Q: What does r2SCAN on HSE06 geometries give for O on C's site next to a vacancy of Si in 3C-SiC in F-43m (3C polytype, charge -1, spin 1/2, about Cs symmetry, nucleus: C with 3 Si at 1.78 to 1.80 Å, 3.31 Å from the atom with the most spin, mean of 2 alike) (remark: in a test radical the isotropic part was over 25% off the all-electron value)?
A: The isotropic ¹³C hyperfine coupling a is 30.1 MHz and the axial ¹³C hyperfine coupling b (A∥ = a + 2b) is 7.42 MHz.